| Formula | Space group | Functional | Remark | Result |
|---|---|---|---|---|
| HgGaAlTe2Se2 | #5 | r2SCAN+rVV10 | - | formation energy -0.54 eV per atom |
| tantalum tungsten boride (TaWB) | #63 | r2SCAN | - | absorption cross section per particle volume (C_abs/V) for a small sphere immersed in water, 400 to 700 nm 11 μm²/μm³; absorption cross section per particle volume (C_abs/V) for a small sphere immersed in water, 700 to 1350 nm 4.9 μm²/μm³ |
| intermetallic LiPt2Al | #139 | r2SCAN | - | average net Bader charge per Li atom 0.85 e; average net Bader charge per Pt atom -1.51 e; average net Bader charge per Al atom 2.18 e |
| calcium gold zinc arsenide (Ca3Au2Zn2As4) | #164 | r2SCAN | - | 11 component of the elastic stiffness tensor in Voigt notation 144 GPa; 12 component of the elastic stiffness tensor in Voigt notation 67.9 GPa; 13 component of the elastic stiffness tensor in Voigt notation 28.8 GPa; 33 component of the elastic stiffness tensor in Voigt notation 94.1 GPa; 44 component of the elastic stiffness tensor in Voigt notation 27.9 GPa; 14 component of the elastic stiffness tensor in Voigt notation -2.1 GPa |
| intermetallic Pd2PtZn3 | #123 | r2SCAN | - | minimum palladium–zinc bond distance d_min 2.63 Å; minimum platinum–zinc bond distance d_min 2.66 Å |
| strontium palladium copper germanide (SrPdCuGe2) | #119 | r2SCAN | metallic, and in good metals electrons carry most of the heat | electronic part of the thermal conductivity at 300 K derived from the electrical resistivity via the W–F law 32 W/mK; bulk modulus divided by modulus of rigidity 2.31; speed of sound (longitudinal) 4.35 km s⁻¹; transverse sound velocity 2.28 km s⁻¹; average sound velocity 2.55 km s⁻¹; θ_D 283 K; κ_ph,min 0.69 W/mK |
| K4BaF6 | R-3c | HSE06 | - | theoretical min. direct gap 7.46 eV; theoretical E_gap with SO coupling 7.42 eV |
| Zr10Ge6C | #162 | r2SCAN | - | DOS(E_F) 0.41 per eV per atom |
| copper niobium selenide (CuNbSe2) | #186 | r2SCAN | - | V_zz(Cu) -4.19 ×10²¹ V/m²; copper electric field gradient (EFG) asymmetry parameter 0.00; magnitude of the Cu quadrupole coupling constant 22.3 MHz; Cu NQR frequency ν_NQR (highest line) 11.1 MHz; V_zz(Nb) -3.17 ×10²¹ V/m²; niobium electric field gradient (EFG) asymmetry parameter 0.00 |
| Ca2AlTaO6 | C2/m | HSE06 | - | theoretical bandgap 5.52 eV |
| PdSnF6 | P-31c | r2SCAN | - | V_zz(Sn) -1.44 ×10²¹ V/m²; tin electric field gradient (EFG) asymmetry parameter 0.00; V_zz(F) 14.0 ×10²¹ V/m²; fluorine electric field gradient (EFG) asymmetry parameter 0.30 |
| intermetallic V6Ni7 | #166 | r2SCAN | - | μ_0M_s 0.28 T; P(E_F) 27 % |
| ordered Hf0.75Zr0.25Ir3 | #123 | r2SCAN | - | Im ε_inter at ħω = 3 eV 24; Im ε_inter at ħω = 5 eV 16 |
| intermetallic MgCuGa5 | #123 | r2SCAN | - | Cu 3d partial density of states at the Fermi level per eV per Cu atom 0.12; Ga 4s partial density of states at the Fermi level per eV per Ga atom 0.12; Ga 4p partial density of states at the Fermi level per eV per Ga atom 0.27 |
| Cs2IrI2Cl4 | #139 | r2SCAN | - | average on-site plus induced spin moment μ_s per Ir 1 Bohr magnetons |
| Sc4Np4O11 | Pm | r2SCAN | - | volume per atom 13.6 Å3/atom |
| potassium cerium terbium telluride (K2CeTbTe4) | #10 | HSE06 | 4f levels left out | theoretical bandgap 2.04 eV |
| intermetallic Ag2CuSn | #123 | r2SCAN | - | closest Ag–Ag contact distance 2.85 Å; minimum copper–tin bond distance d_min 2.85 Å |
| Tm2In | P63/mmc | r2SCAN | - | absorption cross section per particle volume (C_abs/V) for a small sphere immersed in water, 400 to 700 nm 20 μm²/μm³; absorption cross section per particle volume (C_abs/V) for a small sphere immersed in water, 700 to 1350 nm 4.5 μm²/μm³ |
| lithium indium chloride (LiInCl2) | #46 | r2SCAN+rVV10 | - | effective mass of holes in the c direction 0.43 m_0; hole effective mass along the a axis 1.7 m_0; hole effective mass along the b axis 2.2 m_0 |
| melilite-type Eu2P3N7 | - | r2SCAN | - | volume per atom 11.8 Å3/atom |
| intermetallic NbMn2 | #194 | r2SCAN | - | V_zz(Nb) -3.31 ×10²¹ V/m²; niobium electric field gradient (EFG) asymmetry parameter 0.72; magnitude of the Nb quadrupole coupling constant 25.6 MHz; Nb NQR frequency ν_NQR (highest line) 4.09 MHz |
| indium titanium tantalum oxide (InTiTaO6) | #163 | r2SCAN | - | formation energy -2.82 eV per atom |
| Sr2GeSbTe5 | #36 | r2SCAN+rVV10 | - | average net Bader charge per Sr atom 1.50 e; average net Bader charge per Ge atom 0.37 e; average net Bader charge per Sb atom 0.65 e; average net Bader charge per Te atom -0.80 e |
| NiSe2O5 | C2/c | HSE06 | - | largest magnitude of the magnetisation integrated over one Ni-centred atomic sphere 1.70 Bohr magnetons |
| intermetallic LaMgCuAu | #216 | r2SCAN | - | 5d-projected electron count per La site in the occupied bands 2.9; occupied La 5d band center relative to the Fermi level -2.24 eV; 4f-projected electron count per La site in the occupied bands 0.2; occupied La 4f band center relative to the Fermi level -2.28 eV; 3d-projected electron count per Cu site in the occupied bands 9.8; occupied Cu 3d band center relative to the Fermi level -2.76 eV |
| intermetallic DyAl | #57 | r2SCAN | - | absorption cross section per particle volume (C_abs/V) for a small sphere immersed in water, 400 to 700 nm 17 μm²/μm³; absorption cross section per particle volume (C_abs/V) for a small sphere immersed in water, 700 to 1350 nm 4.6 μm²/μm³ |
| lithium dysprosium thulium sulfide (Li4DyTm3S8) | #166 | HSE06 | 4f levels left out | theoretical bandgap 2.92 eV |
| strontium zirconium oxide (Sr4Zr3O10) | #61 | r2SCAN | - | G 73.1 GPa; modulus of elasticity 187 GPa; negative ratio of transverse to axial strain 0.28; crystallographic density D_x 5.27 g/cm3; bulk modulus −V(∂P/∂V) 144 GPa; elastic anisotropy index Aᵁ 0.08 |
| Sc6SiAs2Te3 | #12 | r2SCAN | - | 44 component of the elastic stiffness tensor in Voigt notation 70.7 GPa; 55 component of the elastic stiffness tensor in Voigt notation 45.8 GPa; 66 component of the elastic stiffness tensor in Voigt notation 41.2 GPa; 15 component of the elastic stiffness tensor in Voigt notation 13.5 GPa; 25 component of the elastic stiffness tensor in Voigt notation -7.4 GPa; 35 component of the elastic stiffness tensor in Voigt notation -5.3 GPa |
| Ba2PuZrO6 | Fm-3m | r2SCAN+U | - | magnitude of the Zr quadrupole coupling constant 5.14 MHz; Zr NQR frequency ν_NQR (highest line) 1.54 MHz; V_zz(O) -1.15 ×10²¹ V/m²; oxygen electric field gradient (EFG) asymmetry parameter 0.43; magnitude of the O quadrupole coupling constant 0.711 MHz; O NQR frequency ν_NQR (highest line) 0.206 MHz |
| Mn2VAl | P4/mmm | r2SCAN | - | bulk modulus 108 GPa |